When MgSnN2 in Ima2 is calculated with PET-OMat-S (machine-learned potential) (remark: without LO-TO splitting), the highest zone-center phonon frequency is 748 cm-1.

We ran MACE-MPA-0 (machine-learned potential) on Na2LiSbO4 in P-6m2 (-1% biaxial strain in the (0001) plane) (remark: without LO-TO splitting) and found that its highest zone-center phonon frequency is 797 cm-1.